Simulation summary

Q: What does DFT-PBEsol give for K2SiAsP (space group Ima2) (-2.4% uniaxial strain along [001])?
A: The atomic volume is 27.5 Å³/atom.

Task: estimate the DFT (LDA) result for tungsten carbide (WC) (space group P6_3/mmc, No. 194).
Answer: shear sound speed (polycrystalline) 4.157 km/s and Debye temperature derived from elastic moduli 631.7 K
Experimentally, WC (P-6m2) has a transverse speed of sound of 4.18 km/s (ultrasonic) and a Debye temperature of 453 K.

Q: What does DFT-PBEsol give for Ge4Sn2S3Te3 (space group P3m1, No. 156) (remark: doubtful: the gap is so narrow that the bands may be crossed or inverted)?
A: The computed direct band gap is 0.475 eV.

Task: estimate the LAK result for Na2MnTeO6 (space group R3, No. 146) (spin-polarized, FM) (remark: doubtful: it includes the strain energy of another functional's geometry).
Answer: ΔHf -1.85 eV per atom

Q: What does v2-sregTM give for Nb3B4 (space group Immm) (+2.4% biaxial strain in the (010) plane)?
A: The computed electronic band gap is 0.00 eV.
Measurements on unstrained Nb3B4 (Immm) find a band gap of 0 eV (metallic, no gap).

Task: estimate the mTASK result for Ga4Al2N5P (space group Cm, No. 8) (P = 6 GPa).
Answer: median of the optical transition energies 8.434 eV

Q: What does rMS-RPBEl give for In2Si5 (space group R-3m)?
A: The computed electronic band gap is 0.00 eV.

Q: What does DFT-PBEsol give for Cd6ZnS2Se5 (space group R3m, No. 160) (-3.6% (0001) biaxial strain, out-of-plane dimension fixed)?
A: The computed direct band gap is 0.592 eV.